Simulation summary

crystal, space group, system, observed, method, result
AlSb, F-43m, +2.25% uniaxial strain along [111], "unstrained AlSb (zincblende, F-43m): hole mass = 0.4 m_e (300 K)", optB88-vdW, "hole effective mass m_h* harmonically averaged over directions 0.156 m_0; strain-induced change in total energy 4.125 meV per atom; σ (uniaxial, tension positive) 1.962 GPa"
cubic Li3Sb, -, +1.6% strain applied along the [110] axis, -, DFT-PBEsol, "hole effective mass m_h* harmonically averaged over directions 0.272 m_0; Hill shear modulus 27.00 GPa; Young's modulus E in the Hill approximation 63.52 GPa; strain-induced change in total energy 0.802 meV per atom; σ (uniaxial, tension positive) 0.975 GPa"